Sr3Ca2Bi2O2 in P-4m2 by MACE-MPA-0 (machine-learned potential) -> lowest optical phonon frequency at Γ (imaginary shown as negative) 47.95 cm-1
TlNa2CuO2 in I4mm by PET-MAD-S 1.6+D3(BJ) (machine-learned potential) -> lowest optical phonon frequency at Γ (imaginary shown as negative) 48.94 cm-1